crystal, space group, case, theory, change in volume [%]
CaIn2TiO6, R3, at 6 GPa, r2SCAN, -3.397
AlB2N3, I-4m2, under 6 GPa, r2SCAN, -1.855
Sc2CoAg, P4/mmm, at 3 GPa, r2SCAN, -3.040
GaN, R3m, under 2.5 GPa, r2SCAN, -1.227
otavite (CdCO3), R-3c, at 1.5 GPa, r2SCAN, -1.441
GaInLi2O4, I-4, under 3 GPa, HSE06, -3.273
As2Ga5N3, R3m, under 5 GPa, r2SCAN, -3.978
AlB2-type CaSi2, P6/mmm, at 2.5 GPa, r2SCAN, -3.504